Calculated properties

hydroxyl-terminated bixbyite Y₂O₃(111) with 3.1 bridging OH groups per square nanometer, surface Y atom (bonded to 5 O, and to O of the adsorbate; 1.2 Å below the adsorbate-free surface's top heavy atom) beside the adsorbed product of the step OH* + CF3COOH → O2CCF3* + H2O, adsorbate coverage of 0.52 per nm² | HSE06 ΔSCF on r2SCAN+rVV10 geometries (remark: its lab check passed, but had no case like this; the product may have lower forms; less sure for a transition metal in a compound) | binding energy offset of the yttrium 3d5/2 photoemission peak from the substrate's own peak 0.70 eV
RuSi (space group Pm-3m), interstitial Rh | optB86b-vdW on r2SCAN geometries (remark: not checked against measurements) | E_sol(Rh) vs. bulk Rh 6.51 eV
amorphous In-Ga-Zn-O (In:Ga:Zn = 2:1:2), O atom (bonded to 3 In and 1 Zn; 2.93 Å from the defect) at an O vacancy (charge +2; the missing O was bonded to 3 In; nearest metals In at 2.3 Å, In at 2.4 Å, In at 2.5 Å, Zn at 3.2 Å and In at 3.4 Å) | HSE06 on r2SCAN geometries (remark: such values missed their lab check; a learned potential made the glass; includes a lasting rearrangement of the glass; the sign means little, as η is near 1) | NQCC C_Q for ¹⁷O 2.41 MHz
Rh(acac)(CO)₂(a) → Rh(CO)₂(a) + acac(a) on O-covered Rh(211), 7.9 O per nm², 1.78 nm² cell, acac: acetylacetonate | harmonic transition-state theory on r2SCAN+rVV10//rev-vdW-DF2 (remark: the same calculation in rev-vdW-DF2 missed its lab check on clean surfaces' barriers; the surface itself rearranges; DFT didn't follow the whole path; the slab's lower magnetic state isn't used; may be too fast, as any rise to the separated fragments isn't counted) | log10(kf/s⁻¹) at 200 °C 6.4 | log10(kf/s⁻¹) at 300 °C 7.5 | log10(kf/s⁻¹) at 400 °C 8.2 | log10 of the unblocked reaction probability per gas-surface encounter at 300 °C (no blocking by the layer) 0.0
diamond cubic Si (space group Fd-3m), substitutional indium impurity neighboring a substitutional platinum impurity (InSi–PtSi), most stable geometry for each charge state | HSE06 | E(+/0) - E_VBM 0.42 eV | pressure coefficient of the (+1/0) transition level relative to the valence band maximum 0 meV/GPa | ∂(E_CBM − ε(+1/0))/∂P -18 meV/GPa
ordered Hf₀.₅Zr₀.₅O₂ (space group Pc), oxygen interstitial (Oᵢ), polar orthorhombic phase, alternating Hf and Zr (001) layers, charge state -2, C1 symmetry | r2SCAN | interatomic distance d_O–Zr from the defect O, averaged over 2 adjacent Zr atoms 2.092 Å | net μ_spin 0 μB
bare wurtzite ZnO(10-10), reaction ZrCl4 → ZrCl3* + Cl* (dissociative adsorption), 1.34 nm² cell | rev-vdW-DF2//r2SCAN+rVV10 (remark: r2SCAN+rVV10 missed its lab check on barriers) | E(TS) − E(adsorbed reactants) 0.38 eV | ΔETS (vs. separated reactants) -3.23 eV | Ea,rev 0.09 eV
ordered Mg₀.₅Zn₀.₅Se (space group P-4m2), silicon-for-selenium substitution (SiSe), ordered phase of the alloy | r2SCAN+rVV10 (remark: the spin is unsure) | no. of unpaired electrons for defect charge +2 0.0 | no. of unpaired electrons for defect charge -1 1
beta-Si₃N₄, aluminum-for-silicon substitution neighboring hydrogen in an interstitial position (Al_Si–Hᵢ), spin-polarized, total moment 0 μB at charge state 0 and 1 μB at charge state -1, not the lowest-energy structure but a metastable one at charge state -1 | HISS (remark: one charge is never the lowest (negative U)) | mass-weighted lattice relaxation ΔQ between the 0 and -1 charge states 2.03 amu^½ Å | maximum ionic displacement between the 0 and -1 charge states 0.19 Å
In₂O₃ in the amorphous phase, In atom (bonded to 7 O; 3.65 Å from the defect) at an O vacancy with one H 2.1 Å away (charge -1; as H on metal; the missing O was bonded to 3 In; the metals nearest to the vacant site are In at 1.6 Å, In at 1.8 Å, In at 2.1 Å, In at 3.6 Å and In at 3.8 Å) | r2SCAN (remark: not checked against measurements; a learned potential made the glass; it may ionize in a larger cell; metals trap two of the electrons, and in HSE06 such forms are almost never as stable as charge +1; without the cell's charged background, about 0.2 eV higher per unit of positive charge; with the core hole its sign may differ) | initial-state ΔBE(In 1s) vs. the In mean in the defect-free film 0.03 eV | defect-induced initial-state shift in the In 1s binding energy of the same atom 0.02 eV
the intermediate in the aqueous cleavage of the Si-O bond of Si(OSiH3)2(OH)-OH (a cluster model of SiO2) by HF with HCl, 3 further explicit waters, etchant at 1 mol/L, its parts already together, associative path; at this point: adduct | ωB97M-V/SMD//B3LYP-D4 | Wiberg index of the scissile Si–O bond to the leaving group 0.41 | IAO-derived charge of the silicon center 1.93 e | IAO charge q(O) of the leaving atom -0.70 e | Wiberg bond index of the newly formed Si–F bond 0.50
an O vacancy near the interface of amorphous La2O3 on amorphous SiO2, 1.2 Å into the amorphous SiO2 from interface 1, total charge 0, reaction: Si-Si + HF → Si-F + H-Si | HISS (remark: one path at one site in one model; may include a change elsewhere in the stack; the products have a lower arrangement; not checked against measurements) | EFS − E(site⁰) − E(HF, gas) -1.79 eV
gaseous Co(MeCp)(CO)2, name: dicarbonyl(methylcyclopentadienyl)cobalt | G0W0@ωB97X-D3(BJ)//ωB97X-D3(BJ) (remark: not checked against measurements) | binding energy of occupied level 19 counted down from the HOMO, degenerate levels counted once 18.8 eV | binding energy of occupied level 20 counted down from the HOMO, degenerate levels counted once 21.7 eV | binding energy of occupied level 21 counted down from the HOMO, degenerate levels counted once 22.9 eV | binding energy of occupied level 22 counted down from the HOMO, degenerate levels counted once 24.2 eV | binding energy of occupied level 23 counted down from the HOMO, degenerate levels counted once 27.4 eV | binding energy of occupied level 24 counted down from the HOMO, degenerate levels counted once 34.3 eV
ordered In₀.₅Al₀.₅P (space group P-4m2), chromium-for-indium substitution (CrIn) | DD-RSH-CAM (remark: this method missed its lab check) | most positive stable charge state 0.00 e | lowest thermodynamically stable charge state -1 e
isolated slab with 6 metal-atom layers built from bulk P21/c ZrO₂ in the (-111) orientation, with 2 H2O taken up on each face, doped with 1 Ge for Zr per 44 Å² cell, dopants in the outermost cation layer | r2SCAN on r2SCAN+rVV10 geometries (remark: not checked against measurements) | energy to incorporate germanium from rutile-structured GeO₂ while expelling monoclinic ZrO₂ 0.451 eV per Ge
V_O+Cl near the SiO₂-on-Si(001) interface (model 2), 0.8 Å on the silicon side of interface no. 1 | HISS (remark: one site in one model; the passivant doesn't stay bonded at the defect; not checked against measurements) | binding energy relative to an isolated Cl atom with the Fermi level at the Si conduction band minimum (positive = bound) 2.10 eV
a Si vacancy near the interface of SiO2 on relaxed Si0.25Ge0.75(001), 8.0 Å into the Si0.25Ge0.75 from interface 1, at a site bonded to 3 Ge + 1 Si | HSE06 (remark: one site in one model; includes a wider rearrangement of the stack; not converged with the cell's size; this method missed its lab check) | Fermi level above the amorphous SiO₂ VBM at which charge states -1 and -2 have equal formation energy 4.74 eV | EC − Et (-1/-2, a-SiO₂) 2.74 eV
hydroxylated m-ZrO₂(-111) (4.5 bridging OH nm⁻²), reaction O-H* + AlEt3 → O-AlEt2* + C2H6 (first ligand exchange), 1.33 nm² supercell | r2SCAN+rVV10 | ΔZPE (adsorbed reactants → transition state) -0.09 eV | ZPE(TS) − ZPE(separated reactants) -0.06 eV | ZPE(separated products) − ZPE(separated reactants) 0.03 eV
the gas-phase abstraction MoBr4 + SiCl3 → MoBr3 + SiBrCl3 | PBE0-D3(BJ)//ωB97X-D3(BJ) (remark: the same calculation in ωB97M-V missed its lab check on transition metals' reaction enthalpies) | H(products) − H(reactants) at 298 K -93.7 kJ mol⁻¹
gaseous BOCl2, name: dichlorooxoboron | ωB97M-V//ωB97X-D3(BJ) (remark: spin-contaminated) | Cl 3p weight in the hole orbital created by vertical ionization 97 % | root-mean-square (RMS) radius of the orbital from which the electron is removed in vertical ionization 1.9 Å
amorphous InGaO_x (In/Ga = 3/1), O atom (bonded to 3 In; 2.76 Å from the defect) at interstitial H (charge +1; as a hydroxyl; nearest metals In at 2.4 Å, In at 2.4 Å, In at 2.8 Å, In at 2.9 Å and In at 2.9 Å) | r2SCAN (remark: such values missed their lab check; a learned potential made the glass) | NQCC C_Q for ¹⁷O 3.26 MHz | asymmetry parameter of the nuclear quadrupole interaction 0.61
SiCl₂N(C(CH₃)(NCH₃))(CH₃)* → SiClN(C(CH₃)(NCH₃))(CH₃)* + Cl* over NiSi(010), Ni/Si termination, axes b < a < c | rev-vdW-DF2 (remark: not checked against measurements) | ΔE of reaction with adsorbates at infinite separation -0.35 eV
bare (010) face of beta-Ga₂O₃, F atom (bonded to Ga of the surface) of reacted WF6 (split into F5W (on Ga and O) and F (on Ga)), adsorbate coverage of 0.73 per nm² | r2SCAN ΔSCF on r2SCAN+rVV10 geometries (remark: not checked against measurements; the surface is metastable, as it has a lower form; other products may be lower) | EB(F 1s) − EB(F 1s, F bonded to W in WF₆ gas) -4.26 eV | initial-state contribution to the F 1s core-level shift relative to F bonded to W in gas-phase WF₆ -3.45 eV | F 1s BE shift due to final-state effects, referenced to F bound to W in WF₆ vapor -0.81 eV
CH₃OH adsorbate on Ir(111) with an existing adlayer of 1.9 C5H4Me per nm², surface cell area 1.61 nm² | r2SCAN+rVV10//rev-vdW-DF2 (remark: the same calculation in rev-vdW-DF2 missed its lab check on clean surfaces) | adsorbate binding energy (negative = attractive) -0.61 eV